Simulation summary

Na2PtTeO6 (P-31c) (absolute temperature 300 K) was studied in r2SCAN, where its intragrain lattice thermal conductivity along a for a grain size of 100 nm equals 8.2 W/(m·K), its κL along b in a single 100 nm grain equals 8.2 W/(m·K) and its intragranular κ_lat along the c axis (grain size 100 nm) equals 1.8 W/(m·K).